First-principles data

r2SCAN gives Pb2IrO3 (space group #71) a volume per atom of 15.9 Å^3/atom. rev-vdW-DF2 predicts that PSeCl (space group #160) has a volume per atom of 22.3 Å^3/atom. HSE06 gives YNi3Cu2 (space group #191) (-0.75% biaxial strain in the (0001) plane) a volume per atom of 13.7 Å^3/atom. rVV10 predicts that SnPb3F4Br4 (space group #8) has a volume per atom of 26.9 Å^3/atom.